PBEsol+SOC run on HgHfNSb (P3m1, #156) finished: Fermi-surface average of v_F = 2.221 10⁵ m/s
PBE run on AgAlNCl (R3m) (remark: doubtful) finished: Fermi-surface average of v_F = 2.316 10⁵ m/s
rSCAN run on Sn (Pm-3m, #221) (remark: doubtful) finished: Fermi-surface average of v_F = 13.56 10⁵ m/s
PBE run on ZrSe2 (Fm-3m, #225) finished: Fermi-surface average of v_F = 3.245 10⁵ m/s, elastic constant C11 = 151.8 GPa, elastic constant C12 = 50.24 GPa, elastic constant C44 = -5.26 GPa
PBEsol run on Ag3In (P-3m1), +2.4% biaxial strain in the (0001) plane, other dimensions held (remark: doubtful) finished: Fermi-surface average of v_F = 11.31 10⁵ m/s
TPSS run on WSe3 (Pm-3m, #221) (remark: doubtful) finished: Fermi-surface average of v_F = 5.520 10⁵ m/s
PBE+D3(BJ) run on Bi2Cd (I4/mmm, #139) (remark: doubtful) finished: Fermi-surface average of v_F = 9.594 10⁵ m/s
PBE run on YPdCd (F-43m, #216) finished: Fermi-surface average of v_F = 5.187 10⁵ m/s, G_VRH = 18.42 GPa, isotropic Young's modulus in the Voigt–Reuss–Hill (VRH) scheme = 50.76 GPa, elastic constant C11 = 107.5 GPa, elastic constant C12 = 50.03 GPa, elastic constant C44 = 13.58 GPa